At the DFT (r2SCAN) level, NbMnCsSe₄ in I4̄ shows a magnetic moment of 0.0 μB per atom. At the DFT (r2SCAN) level, Tl5Zn2F13 in Cmmm shows a magnetic moment of 0.0 μB per atom. At the DFT (r2SCAN) level, La2GaSi2 in Immm shows a magnetic moment of 0.0 μB per atom. According to hybrid DFT (HSE06), Rb2BaOsO6 in R-3 has a magnetic moment of 0.0 μB per atom.